First-principles data

orthorhombic lithium tantalum nitride Li4TaN3 (Ibca) | r2SCAN | formation energy per atom -1.05 eV/atom
tetragonal barium palladium oxide BaPd2O3 (I41/amd) | r2SCAN | formation energy per atom -1.40 eV/atom